Computed values

O-precovered Ru(0001) (3.9 O per nm²) with adsorbed CCHC(C)CHCHCC, supercell area of 1.02 nm² by r2SCAN+rVV10//rev-vdW-DF2 (remark: the same calculation in rev-vdW-DF2 missed its lab check on clean surfaces; the layer rearranges into a higher form than its reference, and a lower one may exist) => formation energy (against CH4(g) and H2(g)) 10.78 eV, change in adsorption energy from the clean surface (positive if weaker) 1.65 eV